First-principles data

| formula | symmetry | system | theory | remark | result |
|---|---|---|---|---|---|
| (010) CaBaO2 surface | Pnma | 7.3 Å thick film | HSE06 | - | theoretical band gap Eg 2.5 eV |
| Sr3NiIrO6 | R-3c | neutral Ir interstitial, 44-atom cell, from the pure elements | HSE06 | doubtful: it includes the strain energy of another functional's geometry | E_form 3.9 eV |
| (10-10) Co4WTa surface | P-3m1 | 8.1 Å thick film | EV93 | - | density of states N(E) averaged over approximately EF ± 0.2 eV 1.386 states/eV per atom |
| Mo2STe3 | P3m1 | neutral missing Te atom (V_Te) (site 3 of 3), supercell size: 24 atoms | rev-vdW-DF2 | - | average outward displacement of the defect's nearest neighbors -0.104 Å; maximum atomic displacement in the host lattice 0.134 Å |